Ti2WNi (Fm-3m), neutral Ni-on-W antisite, 32-atom cell, from the pure elements by r²SCAN → formation energy -0.83 eV
ScGa4Al3N8 (Cm), neutral Ga_Al defect (site 2 of 3), 32-atom cell, from the pure elements by LDA (remark: doubtful: it includes the strain energy of another functional's geometry) → formation energy 1.90 eV
In2AlN2As (P3m1), neutral V_In defect (4-fold site), 24-atom cell, from the pure elements by r²SCAN+SOC (remark: doubtful: it includes the strain energy of another functional's geometry) → formation energy 5.43 eV
Y3NiZn2Al3 (P-62m), neutral He interstitial, 27-atom cell, from the pure elements by LDA (remark: doubtful: it includes the strain energy of another functional's geometry) → formation energy 1.57 eV
Zr2Pt3Se10 (P-3m1), neutral Se_Pt defect (site 2 of 2), 45-atom cell, from the pure elements by HSE06+D3(BJ) (remark: doubtful: it includes the strain energy of another functional's geometry) → formation energy 2.12 eV
GaAl5P4As2 (P3m1), neutral V_P defect (site 4 of 4), 36-atom cell, from the pure elements by HSE06 (remark: doubtful: it includes the strain energy of another functional's geometry) → formation energy 4.70 eV
LaRhSb2 (C2/m), neutral La vacancy, 32-atom cell, from the pure elements by TM (remark: doubtful: it includes the strain energy of another functional's geometry) → formation energy 4.23 eV
Ni6ZnGa8 (R-3), neutral Ga interstitial, 30-atom cell, from the pure elements by GGA-PBEsol → formation energy 0.45 eV
Sr2TiPbO6 (P21/c), neutral V_O defect (site 3 of 3), 40-atom cell, from the pure elements by MACE-MPA-0 (machine-learned potential) → formation energy 1.93 eV
TaW3S2Se6 (P-6m2), neutral S_Se defect (site 2 of 3), 48-atom cell, from the pure elements by LDA (remark: doubtful: it includes the strain energy of another functional's geometry) → formation energy -0.53 eV
Ir2Cu3Al3 (P3m1), neutral V_Cu defect (next to 4 Al, 3 Cu and 4 Ir), 32-atom cell, from the pure elements by r²SCAN+SOC (remark: doubtful: it includes the strain energy of another functional's geometry) → formation energy 0.42 eV
TlCdAsBr6 (P312), neutral O_i defect, 27-atom cell, from the pure elements by HSE06 (remark: doubtful: it includes the strain energy of another functional's geometry) → formation energy 0.49 eV
YNiB4 (I4/mmm), neutral V_Y defect (site 2 of 2), 24-atom cell, from the pure elements by r²SCAN-L (remark: doubtful: it includes the strain energy of another functional's geometry) → formation energy 4.72 eV
MgTaRuIr (F-43m), neutral Ta_Ru defect, 32-atom cell, from the pure elements by rVV10 (remark: doubtful: it includes the strain energy of another functional's geometry) → formation energy 2.89 eV
CeNiSb2 (P4/nmm), neutral Ce vacancy, 32-atom cell, from the pure elements by r²SCAN → formation energy 3.99 eV
Ba2Cu4SnSb3 (P-4m2), neutral Ba vacancy, 30-atom cell, from the pure elements by GGA-PBEsol → formation energy 3.83 eV
Pd4Sn (Fdd2), neutral V_Pd defect (12-fold site), 30-atom cell, Pd-rich by r²SCAN → formation energy 0.85 eV
Pt4GeSi (P4/mmm), neutral Pt_Ge defect, 24-atom cell, from the pure elements by HSE06 (remark: doubtful: it includes the strain energy of another functional's geometry) → formation energy 2.51 eV
Mg12PdIn3 (P4/mmm), neutral B_i defect, 32-atom cell, from the pure elements by GGA-PBEsol → formation energy 1.31 eV
Mg2Sc2Ag3Zn (P-4m2), neutral Ag-on-Mg antisite, 32-atom cell, from the pure elements by r²SCAN → formation energy 0.50 eV
ScFeAl5 (P4/mmm), neutral Al vacancy (11-fold site), 28-atom cell, from the pure elements by LDA (remark: doubtful: it includes the strain energy of another functional's geometry) → formation energy 2.71 eV
MnAu7In2Sb2 (I4/mmm), neutral Sb_In defect, 24-atom cell, from the pure elements by WC (remark: not the ground state; doubtful: it includes the strain energy of another functional's geometry) → formation energy 0.34 eV
ScTl2BiSe4 (P2/m), neutral Tl_Bi defect, 32-atom cell, from the pure elements by LAK (remark: doubtful: it includes the strain energy of another functional's geometry) → formation energy 0.84 eV
HfGe5N8 (R-3m), neutral V_N defect (next to 3 Ge and 1 Hf), 28-atom cell, from the pure elements by r²SCAN+SOC → formation energy 1.73 eV
Hf2Pt9Pd (P4/mmm), neutral V_Pt defect (site 3 of 4), 24-atom cell, from the pure elements by PET-OMat-S (machine-learned potential) → formation energy 1.89 eV
La2Pd4P3 (C2), neutral P_Pd defect (4-fold site), 36-atom cell, from the pure elements by TM (remark: doubtful: it includes the strain energy of another functional's geometry) → formation energy 2.01 eV
Rb4KI5 (Immm), neutral K_i defect, 30-atom cell, from the pure elements by PET-OMat-S (machine-learned potential) → formation energy 0.87 eV
CaLa2Zn (P4/mmm), neutral V_Ca defect, 32-atom cell, from the pure elements by PET-OMat-S (machine-learned potential) → formation energy 1.00 eV
Sr2Ag3AlSn4 (P-4m2), neutral Al-on-Sn antisite (site 3 of 3), 30-atom cell, from the pure elements by PET-OMat-S (machine-learned potential) → formation energy 0.27 eV
Zn2GeSiN4 (Pm), neutral V_Zn defect (3-fold site), 32-atom cell, from the pure elements by HSE06 (remark: doubtful: it includes the strain energy of another functional's geometry) → formation energy 5.40 eV
La3SnO2 (I4/mmm), neutral La_i defect, 30-atom cell, from the pure elements by HSE06 (remark: doubtful: it includes the strain energy of another functional's geometry) → formation energy 3.61 eV
Sc4Si3 (I-43d), neutral V_Si defect, 28-atom cell, Si-rich by PET-OMAD-S (machine-learned potential) → formation energy 2.21 eV